[r²SCAN] Ag3Pt3NiSn [Amm2]: E_f = -0.07 eV per atom
[r²SCAN] tetragonal Ba5Sn [P4/mmm]: E_f = -0.24 eV per atom
[GGA-PBEsol] Mg2HgS2Te [Cm]: E_f = -0.82 eV per atom
[r2SCAN+rVV10] IrNiCuAl [P4mm] (remark: doubtful: it includes the strain energy of another functional's geometry): E_f = -0.20 eV per atom
[r²SCAN] orthorhombic Pd2AlPb3 [Fmm2]: E_f = -0.21 eV per atom
[SOGGA] tetragonal Pb6CdSe7 [I4/mmm] (remark: doubtful: it includes the strain energy of another functional's geometry): E_f = -0.48 eV per atom
[GGA-PBEsol] hexagonal LiAlC [P63/mmc]: E_f = 0.07 eV per atom
[PET-OMAD-S (machine-learned potential)] cubic BaTiIrGa [F-43m]: E_f = 0.15 eV per atom
[WC] tetragonal Na5CuO2Te [P4/mmm] (remark: doubtful: it includes the strain energy of another functional's geometry): E_f = -1.07 eV per atom
[rMS-RPBEl] cubic UPd4Al [F-43m] (remark: doubtful: a missing or small moment may come from starting with too little spin, or none): E_f = -0.32 eV per atom
[HSE] rhombohedral BaSrF2 [R-3m] (remark: doubtful: it includes the strain energy of another functional's geometry): E_f = -2.99 eV per atom
[PET-OMat-S (machine-learned potential)] rhombohedral Ba2Pd6GeAs [R-3m]: E_f = -0.64 eV per atom
[HSE] Ba2La2ZnW2O12 [R-3]: E_f = -2.81 eV per atom
[SevenNet-0 (machine-learned potential)] rhombohedral Cd7S3Te4 [R3m]: E_f = -0.52 eV per atom
[HSE] ε-Au3In: E_f = -0.15 eV per atom
[r²SCAN] tetragonal Au15AgSn4 [P4/mmm]: E_f = 0.02 eV per atom
[GGA-PBEsol] orthorhombic Mo2TiVO8 [Cmmm] (remark: not the ground state; doubtful): E_f = -2.37 eV per atom
[r²SCAN] orthorhombic Ti5Ta [Amm2]: E_f = 0.06 eV per atom
[r2SCAN+rVV10] monoclinic AuPS2 [Pm] (remark: doubtful: it includes the strain energy of another functional's geometry): E_f = -0.21 eV per atom
[GGA-PBEsol] Mn6RuPd [Pm-3] (remark: not the ground state): E_f = 0.16 eV per atom
[HSE] orthorhombic ZrMoCrN3 [Imm2] (remark: doubtful: it includes the strain energy of another functional's geometry): E_f = -0.43 eV per atom
[HSE] Na2Nb2Se3S [P3m1]: E_f = -1.22 eV per atom
[HSE] Sc3YSe3S3 [R3]: E_f = -2.06 eV per atom
[PET-MAD-S 1.6 (machine-learned potential)] triclinic BeK2SiTeSe3 [P1]: E_f = -0.96 eV per atom